First-principles data

At the PBEsol ΔSCF on r2SCAN+rVV10 geometries level, a C atom (in C12H29HfN3; bonded to 3 H and C; one of 6 alike) of the adsorbed product of the step O-Hf(NEt2)3* + H → O-Hf(NEt2)2(NEtCHMe)* + H2 (earlier: Hf(NEt2)4 binds at O-H and loses NEt2 as HNEt2) on hydroxylated α-cristobalite SiO$_{2}$(101) (single silanols, 4.9 OH/nm²) (at a coverage of 0.61/nm²) (remark: not checked against measurements; the product may have lower forms) shows a core-level C 1s binding-energy shift (relative to C bonded to 3 H and C in gaseous Hf(NEt2)4) of -0.07 eV.
At the HSE06 ΔSCF on r2SCAN+rVV10 geometries level, a C atom (bonded to H, N and C; one of 2 alike) of intact adsorbed pyridine on fluorinated monoclinic HfO2(001), with 7.6 bridging F per nm² (coverage 0.95 per nm²) (remark: not checked against measurements; one of several forms of this termination; the surface is metastable, as it has a lower form) shows a core-level C 1s binding-energy shift (relative to C bonded to H, N and C in gaseous pyridine) of 0.43 eV.